Calculated properties

At the harmonic transition-state theory on optB88-vdW//rev-vdW-DF2 level, c-[C(C)CCHC(CC)CHCH]* → CCHC(CC)CHCHCC* on Ru(0001) (remark: the same calculation in rev-vdW-DF2 missed its lab check on barriers) shows a log10 of the forward rate constant in s⁻¹ (200 °C) of 3.6, a log10 of the forward rate constant in s⁻¹ (300 °C) of 5.4, a log10 of the forward rate constant in s⁻¹ (400 °C) of 6.7 and a log10 of the backward rate constant in s⁻¹ (300 °C) of 4.0. According to harmonic transition-state theory on RPBE//rev-vdW-DF2, the bond scission of adsorbed SiH₂F₂ that gives SiHF₂* and H* on molybdenum (321) (remark: it probably has a faster way to split) has a log10 of the forward rate constant in s⁻¹ (200 °C) of 12.8, a log10 of the forward rate constant in s⁻¹ (300 °C) of 12.8, a log10 of the forward rate constant in s⁻¹ (400 °C) of 12.8, a log10 of the backward rate constant in s⁻¹ (300 °C, per site at unit coverages) of 6.3 and a log10 of the reaction probability per collision from the gas (300 °C) of 0.0.